First-principles data

Formula  Case  Theory  Remark  Result
free-standing (011) slab of polar orthorhombic (Pca21) Hf₀.₅Zr₀.₅O₂ with 8 cation layers  polar axis c, Hf and Zr in alternate planes, with 1 × (O²⁻ added on the positive face and O²⁻ taken off on the negative face) per 37 Å² cell  r2SCAN+rVV10  not checked against measurements; it may have no barrier to the lower form; only metastable  effective coordination number CN_eff for cation plane 7, starting from the surface with positive polarization charge 6.3; effective coordination number CN_eff for cation plane 8, starting from the surface with positive polarization charge 4.8
free-standing (001) slab of polar orthorhombic (Pca21) ZrO₂ with 8 cation layers  spontaneous polarization along c, positive termination takes up 1 OH⁻ and negative termination 1 H⁺, both per 27 Å²  r2SCAN+rVV10  not checked against measurements  effective coordination number CN_eff for cation plane 7, starting from the surface with positive polarization charge 6.6; effective coordination number CN_eff for cation plane 8, starting from the surface with positive polarization charge 5.7
T-phase (P42/nmc) HfO₂ (100) film with 8 layers of metal ions and vacuum on both sides  indices for (a, b, c) = (3.6, 3.6, 5.2) Å, 3 NH₃(ads) per 37 Å² on each side  r2SCAN+rVV10  not checked against measurements; some molecules are loosely bound and turn easily; sensitive to the arrangement of H  effective co-ordination number of cation layer 7, counting inwards from the face whose vacuum level is higher 7.1; effective co-ordination number of cation layer 8, counting inwards from the face whose vacuum level is higher 6.3